First-principles data

When tetragonal Fe<sub>4</sub>Ir<sub>2</sub>AlSi [P-4m2, No. 115] is calculated with r2SCAN meta-GGA, the average imaginary part of the interband relative permittivity (800–2500 nm) is 20.
We ran r2SCAN meta-GGA on La3Pt8Cu [R3m] and found that its average imaginary part of the interband relative permittivity (800–2500 nm) is 37.